According to HSE06, an N dangling bond (backed by two Ga and one Al) with added F near the interface of SiO2 on the polar faces of Al0.25Ga0.75N (1.1 Å into the Al0.25Ga0.75N from interface 2, the N face, (000-1), of Al0.25Ga0.75N against SiO2) (remark: one site in one model; a lower structure may be missing; the passivant doesn't stay bonded at the defect; the defect moves or rebonds away from this site; this method missed its lab check) has a transition level above valence band of Al0.25Ga0.75N (0/-1) of 2.15 eV and a transition level above valence band of Al0.25Ga0.75N (-1/-2) of 2.37 eV.